Rb2TaNbO6 (Fm-3m), at a pressure of 2.5 GPa by HSE06@PBE -> theoretical minimum direct energy gap 3.659 eV
Mg2HgZnO4 (Amm2) by DFT-LDA -> theoretical minimum direct energy gap 0.598 eV